First-principles data

Calculations on CdZn4S4Te in R3m with PBEsol yield a lowest ω_opt(Γ) (< 0 if imaginary) of 33.23 cm⁻¹. With PBEsol, we obtain for InMnVCl6 in P312 a lowest ω_opt(Γ) (< 0 if imaginary) of 46.95 cm⁻¹. Calculations on Sr2SnPbSi in Pm (-2.4% biaxial strain in the (010) plane) with r²SCAN yield a lowest ω_opt(Γ) (< 0 if imaginary) of 51.10 cm⁻¹. Calculations on Pb2LaNbO6 in I4/m with PBEsol yield a lowest ω_opt(Γ) (< 0 if imaginary) of -135.5 cm⁻¹, an orientationally averaged electronic relative permittivity ε_r,∞ of 7.036 and an isotropically averaged refractive index n(λ → ∞) of 2.652. With PBEsol+D3(BJ)-ATM, we obtain for Ca3PBr3 in Pm-3m a lowest ω_opt(Γ) (< 0 if imaginary) of 34.37 cm⁻¹, an orientationally averaged electronic relative permittivity ε_r,∞ of 5.326, an isotropically averaged refractive index n(λ → ∞) of 2.308 and a signed birefringence (n_ε − n_ω) of 0.000. Calculations on BaTl2Te4 in P4/nbm with r²SCAN yield a lowest ω_opt(Γ) (< 0 if imaginary) of 27.63 cm⁻¹. Calculations on SnGeSi in Imm2 with LDA yield a lowest ω_opt(Γ) (< 0 if imaginary) of 55.81 cm⁻¹. With GAM, we obtain for CaMgPd2Al2 in P-3m1 (remark: doubtful: it relaxed to a cell whose proportions differ from the given one's by over 8%) a lowest ω_opt(Γ) (< 0 if imaginary) of 87.62 cm⁻¹. Calculations on CrVO4-type InPO4 with PBEsol yield a lowest ω_opt(Γ) (< 0 if imaginary) of 79.38 cm⁻¹, an orientationally averaged electronic relative permittivity ε_r,∞ of 3.255 and an isotropically averaged refractive index n(λ → ∞) of 1.804. In experiments on InPO4 (Cmcm), the refractive index is 1.608 (orthorhombic, least principal value). With rVV10, we obtain for HgBr2 in P3m1 a lowest ω_opt(Γ) (< 0 if imaginary) of 13.52 cm⁻¹. Calculations on YZrPt in P4/nmm with HSE06 yield a lowest ω_opt(Γ) (< 0 if imaginary) of 68.45 cm⁻¹. Calculations on RhRuAl2 in Fm-3m with BEEF-vdW yield a lowest ω_opt(Γ) (< 0 if imaginary) of 210.6 cm⁻¹. With MACE-MPA-0 (machine-learned potential), we obtain for ordered CdS0.2Se0.8 in I4/mmm a lowest ω_opt(Γ) (< 0 if imaginary) of 17.66 cm⁻¹. Calculations on TiIr2Ga in I4/mmm with HSE06 yield a lowest ω_opt(Γ) (< 0 if imaginary) of 123.1 cm⁻¹. Calculations on AgRhPt2Al4 in P4mm with PBEsol yield a lowest ω_opt(Γ) (< 0 if imaginary) of 57.09 cm⁻¹. With MACE-MPA-0 (machine-learned potential), we obtain for Ti4PN2S in P-6m2 a lowest ω_opt(Γ) (< 0 if imaginary) of 121.5 cm⁻¹.